DFT results

tetragonal YGe (space group #141), (001) surface, terminated by Y over Ge | r²SCAN | mean tensile surface stress (τ11 + τ22)/2: 1.1 N/m
cubic K4GeSe4 (space group #218), H interstitial, Δμ at the growth limit of lowest defect ΔHf | r²SCAN+rVV10 with HSE06 band edges | midgap formation energy: 1.70 eV
orthorhombic Zn2MgS3 (space group #44), (100) surface, terminated by Zn2MgS3 over Zn2MgS3, from the bulk band edges | r²SCAN | ionization potential: 6.44 eV
orthorhombic FeZrP (space group #62), (101) surface, terminated by ZrP over Zr | r²SCAN | E_vac − EF: 3.41 eV
orthorhombic Bi2O6Se (space group #68), F at the O position, 8h site at (0.25, 0, 0.01), in equilibrium with the host's decomposition products | r²SCAN with HSE06 band edges | midgap formation energy: 0.40 eV
monoclinic AlGaTe3 (space group #9), Si at the Al position | DD-RSH-CAM | transition level ε(+/−) measured from the VBM: 1.13 eV | transition level ε(+/−) measured down from the CBM: 0.47 eV
orthorhombic Zn4CdTe4Se (space group #44), (152) surface, terminated by Zn4Te4 over CdSe, from the bulk band edges | HSE06 | conduction band minimum below the vacuum level: 3.66 eV
LaPdO3 (space group Pnma), (010) surface, ending in half a plane of O over Pd and, on the other side, ending in half a plane of O over LaO | r²SCAN | average surface energy: 1.48 J m⁻² | mean tensile surface stress averaged over in-plane directions: 1.4 N/m
MgGe2O5 (space group P-1), Cl on O's site, site 2i at 0.31 0.36 0.62 | r²SCAN with HSE06 band edges | unpaired-electron count n_unp at a net charge of +1: 0.00 | unpaired-electron count n_unp at a net charge of 0: 1 | unpaired-electron count n_unp at a net charge of -1: 0.00
wurtzite aluminium nitride, complex formed by Sc at the Al position and the H interstitial | HSE06 (remark: shallow levels aren't counted) | most positive stable charge state: 1 e | lowest stable net charge: -1 e
tetragonal Bi2NdO4Br (space group #123), Zr at the Nd position, Δμ at the growth limit of lowest defect ΔHf | r²SCAN with HSE06 band edges (remark: further charges may be stable) | midgap formation energy: -0.60 eV
monoclinic HfRhTe4 (space group #10) | r²SCAN+rVV10 | DOS at EF with SOC: 0.39 per eV per atom